Calculated properties

Formula & Space group & Theory & Result \\
\hline
SrAl$_{2}$Ge$_{2}$ & No. 164 & RPBE & density of states within about 0.2 eV of the Fermi energy 0.112 states/eV per atom \\
Ti2HfC2N & I4mm & DFT (PBEsol) & density of states within about 0.2 eV of the Fermi energy 0.261 states/eV per atom; Hill shear modulus 199.6 GPa; E$_{Hill}$ 478.3 GPa; stiffness matrix element C11 510.9 GPa; stiffness matrix element C12 152.7 GPa; stiffness matrix element C13 114.6 GPa \\